Calculated properties

antipolar orthorhombic (Pbca) ZrO2 with Zn on 3.12% of the cation sites and compensating vacancies on 1.56% of the O sites, clamped to the polar phase's (111) plane at -2% biaxial strain, in its own lowest orientation, one quasi-random Zr31ZnO63 cell by r2SCAN+rVV10 (remark: not checked against measurements) => smallest pseudocubic lattice constant 5.005 Å, intermediate pseudocubic lattice parameter 5.062 Å, largest of the three pseudocubic cell lengths 5.220 Å
amorphous In-Ga-Zn oxide (In:Ga:Zn = 2:1:1), In atom (bonded to 5 O; to 6 O without the defect; 3.56 Å from the defect) at an O vacancy holding two H (charge 0; as two H on metals; the missing O was bonded to 3 In; nearest metals In at 1.9 Å, In at 2.1 Å, In at 2.3 Å, In at 3.1 Å and Ga at 3.4 Å) by r²SCAN (remark: not checked against measurements; a learned potential made the glass; with the core hole its sign may differ) => initial-state In 1s core-level shift (CLS) from the mean In binding energy in the defect-free film 0.40 eV, In 1s binding energy shift in the initial-state approximation, relative to the same atom without the defect 0.02 eV
C (Fd-3m, No. 227), point defect Ti_C, spin magnetic moments of 1 and 0 μB in charge states +1 and 0, respectively by DD-r2SCAN => configuration coordinate displacement ΔQ for the +1/0 transition 0.67 amu^½ Å, maximum ionic displacement between the +1 and 0 charge states 0.12 Å
otherwise H-covered Si(110), band of the Si-H stretch of SiH bonded to three Si (mixed with the As-H stretch of AsH2 bonded to Ge; 2 modes per cell) at the reacting site after the step AsH3(g) → AsH2* + H* (at two bonded surface atoms (bare Ge and bare Ge)), 1.3 nm² cell by rev-vdW-DF2 (remark: the product may have lower forms) => average bond length for the stretching mode 1.504 Å
bare bixbyite Y2O3(111), recoil ejection of O from the surface, θ = 25° from the outward normal, φ random over open azimuths, highest atom O with 3 O-Y surface bonds, E_R = 12.43 eV, 1.94 nm² cell, T = 0 K, one trajectory by r2SCAN molecular dynamics => O rise (t = 5.22 fs) 0.57 Å, O rise (t = 10.07 fs) 1.05 Å, O rise (t = 15.52 fs) 1.51 Å, O rise (t = 22.82 fs) 2.02 Å, O rise (t = 30.88 fs) 2.50 Å, O rise (t = 40.75 fs) 3.01 Å
Si3Ge (P-4m2) at a substitutional Tl doping level of 1.5×10²¹/cm³ (12.5% of Ge positions), ordered alloy, neutral dopants in a periodic supercell, undoped r2SCAN lattice parameters, without SOC by LAK on r2SCAN geometries (remark: not checked against measurements; the band is ill-defined at some k-points) => hole Fermi energy measured down from the top of the valence band 0.393 eV, CBM position above E_F 0.998 eV
Zr in place of one Rh atom in the top plane of the Rh(110) surface by RPBE on rescaled rev-vdW-DF2 geometries (remark: the same calculation in rev-vdW-DF2 missed its lab check on pure metals) => substitutional energy of Zr at the Rh site (μ_Zr and μ_Rh from the pure solids) -2.55 eV, seg. energy (ref. like site at depth 5.2 Å, negative favors this site) -0.38 eV
clean Cu(111) surface, surface Cu atom (bonded to 9 Cu, and to Ir of the adsorbate; 0.1 Å above the adsorbate-free surface's top heavy atom; one of 4 alike) beside intact adsorbed (1,3-cyclohexadiene)(methylcyclopentadienyl)iridium, coverage = 0.67/nm2 by r2SCAN+rVV10 (remark: partly dissociated, with a bond stretched by over 18%) => d_min(Cu–Cu) 2.51 Å, largest bond length d(Cu–Cu) 2.59 Å, substrate–adsorbate bond distance d(Cu–Ir) 2.80 Å
bixbyite In2O3 (Ia-3, No. 206), point defect Ca_In, 24d site, 6-fold O coordination, mean distance 2.19 Å by r2SCAN with HSE06 band edges (remark: a further charge may be stable; this method missed its lab check) => highest stable defect charge state 1 e, lower end of the stable charge-state range -1 e
HF/α-Al2O3(1-102) adsorption system (0.8 molecules nm⁻², initially clean surface), reaction HF(g) → HF(surface, split or whole), A = 1.22 nm² per surface cell by RPA@PBEsol//r2SCAN+rVV10 (remark: not checked against measurements) => avg. reaction energy, zero to current coverage -2.05 eV
bare Ta(110) surface, ordered monolayer of the phosphonic acid C10H6F17O3P (R-PO(OH)2 → RPO3* + H2, R = 1H,1H,2H,2H-perfluorodecyl), Γ = 3.26 molecules nm⁻², 1/cell by rev-vdW-DF2 => number of gauche defects in the chains 0 per cell, mean number of adsorbate–substrate bonds 5 per molecule, mean molecule–substrate oxygen–tantalum bond distance 2.26 Å
o-HfO2 (Pca2_1, No. 29), N_O-N_O complex, charge +1, spin 1/2, on the O site with 3 Hf at a mean 2.10 Å and the O site with 3 Hf at a mean 2.10 Å, about C1 symmetry, nucleus: O with 4 Hf at 2.14 to 2.25 Å, 3.0 Å from the atom with the most spin by r2SCAN on HSE06 geometries (remark: the electron may be partly the host's own; in a test radical the isotropic part was over 25% off the all-electron value) => ¹⁷O isotropic hyperfine coupling constant -4.84 MHz, uniaxial hyperfine constant b of the oxygen-17 nucleus (A∥ = a + 2b) -1.42 MHz